Calculations on the Σ5 (430)/(100)[001] asymmetric tilt grain boundary in fcc Ir with r2SCAN + Landauer transport (remark: this method missed its lab check; may not be converged) yield a specific resistance of 0.750 fΩ m², an average electron reflection coefficient of 60.3 % and an area-normalized Landauer conductance of 0.8044 ×10¹⁵ S/m². Calculations on the Σ37 (610)[001] symmetric tilt grain boundary in rock-salt TiN with LAK + Landauer transport (remark: the same calculation in r2SCAN missed its lab check on pure metals' clean boundaries) yield a specific resistance of 1.62 fΩ m², an average electron reflection coefficient of 65.2 % and an area-normalized Landauer conductance of 0.4017 ×10¹⁵ S/m². With PBEsol + Landauer transport, we obtain for the hcp Ru(0001) / D513 Cu2Al3(11-20) junction (stack given from the bottom upwards, 11:2 matched surface cells, coherency strain up to 2%, azimuthal misorientation 1° between successive crystals' close-packed rows) (remark: the same calculation in r2SCAN missed its lab check on sharp joins of pure metals; an idealized interface) a specific resistance of 3.21 fΩ m², an average probability that an electron coming from the lower Ru is reflected of 86.4 %, a R̄ (incident from the upper Cu2Al3) of 60.6 % and an area-normalized Landauer conductance of 0.2286 ×10¹⁵ S/m². Calculations on the Σ3 (22-1)//(001) asymmetric tilt boundary about [1-10] in body-centered cubic tungsten with r2SCAN + Landauer transport (remark: this method missed its lab check; may not be converged) yield a specific resistance of 1.63 fΩ m², a mean probability of electron backscattering into the (22-1) grain for incidence from that grain of 57.1 %, a mean probability of electron backscattering into the (001) grain for incidence from that grain of 59.5 % and an area-normalized Landauer conductance of 0.3576 ×10¹⁵ S/m². With r2SCAN + Landauer transport, we obtain for the Σ7 (21-30) twin boundary in WC-type MoP (remark: this method missed its lab check on pure metals' clean boundaries) a specific resistance of 2.64 fΩ m², an average electron reflection coefficient of 61.4 % and an area-normalized Landauer conductance of 0.2322 ×10¹⁵ S/m². With r2SCAN + Landauer transport, we obtain for the Σ25 (710)[001] symmetric tilt grain boundary in fcc Cu (remark: this method missed its lab check; a lower structure may exist) a specific resistance of 0.0834 fΩ m², an average electron reflection coefficient of 8.55 % and an area-normalized Landauer conductance of 1.026 ×10¹⁵ S/m². With PBEsol + Landauer transport, we obtain for the asymmetric 46.8° grain boundary (1 -12 8)/(14 -3 2) (Σ19) in bcc Mo (remark: the same calculation in r2SCAN missed its lab check) a specific resistance of 0.909 fΩ m², a mean probability of electron backscattering into the (1 -12 8) grain for incidence from that grain of 52.5 %, a mean probability of electron backscattering into the (14 -3 2) grain for incidence from that grain of 54.1 % and an area-normalized Landauer conductance of 0.5863 ×10¹⁵ S/m². With r2SCAN + Landauer transport, we obtain for the hcp Ru(0001) / CsCl-type RuAl(110) junction (listed from the bottom up, matched at 10:5 surface cells, strained by up to 2.5%, close-packed rows parallel) (remark: this method missed its lab check on sharp joins of pure metals; an idealized interface; it has moments that may be an artifact) a specific resistance of 1.15 fΩ m², an average probability that an electron coming from the lower Ru is reflected of 67.2 %, a R̄ (incident from the upper RuAl) of 59.3 % and an area-normalized Landauer conductance of 0.5515 ×10¹⁵ S/m². Calculations on the (114)[1-10] symmetric tilt grain boundary in θ-CuAl2 with PBEsol + Landauer transport (remark: the same calculation in r2SCAN missed its lab check on pure metals' clean boundaries; may include another fault beside the boundary) yield a specific resistance of 1.00 fΩ m², an average electron reflection coefficient of 52.5 % and an area-normalized Landauer conductance of 0.5224 ×10¹⁵ S/m². Calculations on the Σ41 (540)[001] symmetric tilt grain boundary in fcc Al with PBEsol + Landauer transport (remark: the same calculation in r2SCAN missed its lab check) yield a specific resistance of 0.255 fΩ m², an average electron reflection coefficient of 27.1 % and an area-normalized Landauer conductance of 1.063 ×10¹⁵ S/m². With r2SCAN + Landauer transport, we obtain for a junction of two C11b-phase MoSi2(110) electrodes with interfacial Cl at an areal density of 7.1 atoms nm⁻² (sequence from the lowest layer up, close-packed atomic rows parallel to each other) (remark: this method missed its lab check on sharp joins of pure metals; an idealized interface; sensitive to the cell, as the crystal has few channels) a specific resistance of 24.0 fΩ m², an average electron reflection coefficient of 73.0 % and an area-normalized Landauer conductance of 0.03048 ×10¹⁵ S/m². With PBEsol + Landauer transport, we obtain for the Σ11 (441)/(-2-25)[1-10] asymmetric tilt grain boundary in bcc Ta (remark: the same calculation in r2SCAN missed its lab check; may depend on the cell's size) a specific resistance of 0.850 fΩ m², a mean probability of electron backscattering into the (441) grain for incidence from that grain of 59.9 %, a mean probability of electron backscattering into the (-2-25) grain for incidence from that grain of 60.3 % and an area-normalized Landauer conductance of 0.7066 ×10¹⁵ S/m². With PBEsol + Landauer transport, we obtain for the Σ3 (441)/(225)[1-10] asymmetric tilt grain boundary in fcc Rh (remark: the same calculation in r2SCAN missed its lab check) a specific resistance of 0.214 fΩ m², a mean probability of electron backscattering into the (441) grain for incidence from that grain of 32.5 %, a mean probability of electron backscattering into the (225) grain for incidence from that grain of 33.8 % and an area-normalized Landauer conductance of 1.545 ×10¹⁵ S/m². Calculations on the hcp Ru(0001) / D513 Ni2Al3(11-20) junction (listed from the bottom up, matched at 11:2 surface cells, strained by up to 2.3%, each crystal's close-packed rows turned from the last one's by 2°) with LAK + Landauer transport (remark: the same calculation in r2SCAN missed its lab check on sharp joins of pure metals; an idealized interface) yield a specific resistance of 2.54 fΩ m², an average probability that an electron coming from the lower Ru is reflected of 84.4 %, a R̄ (incident from the upper Ni2Al3) of 50.8 % and an area-normalized Landauer conductance of 0.2664 ×10¹⁵ S/m². With r2SCAN + Landauer transport, we obtain for the Σ7 (21-30)[0001] symmetric tilt grain boundary in hcp Os (remark: this method missed its lab check; may not be converged) a specific resistance of 1.50 fΩ m², an average electron reflection coefficient of 63.7 % and an area-normalized Landauer conductance of 0.4237 ×10¹⁵ S/m². Calculations on an hcp Ru(0001) – CrB-type HfAl(001) heterointerface (bottom-to-top order, commensurate at 8:3 surface unit cells, ≤2% strain, close-packed directions aligned) with r2SCAN + Landauer transport (remark: this method missed its lab check on sharp joins of pure metals; an idealized interface; it has moments that may be an artifact) yield a specific resistance of 2.66 fΩ m², an average probability that an electron coming from the lower Ru is reflected of 85.6 %, a R̄ (incident from the upper HfAl) of 42.3 % and an area-normalized Landauer conductance of 0.2403 ×10¹⁵ S/m².